Computed values

Ru(acac)3* -> Ru(acac)2* + acac* on Ru(10-15), acac precoverage 1.2 per nm², 1.69 nm² cell, acac: acetylacetonate by rev-vdW-DF2 (remark: the barrier may be far too high, as the path may not begin at the reactant's lowest pose) -> Ru-O distance in the transition state (breaking bond) 2.74 Å, magnitude of the transition state's imaginary frequency (rigid slab) 110 cm-1, net Bader charge on the adsorbate in the transition state -1.62 e, zero-point correction to the forward barrier -0.06 eV